Pt3Ni13Sc6Si7 [R3m, No. 160], He(i) defect; DFT (r2SCAN); binding energy of a single interstitial He atom -1.09 eV; effective volume of one added helium atom 2.5 Å3; He-induced change in net cell magnetic moment (one atom added) -0.82 μB
VGd2O2Se2 [R-3m, No. 166], (10-14) face; DFT (r2SCAN); surface energy σ 0.96 J/m2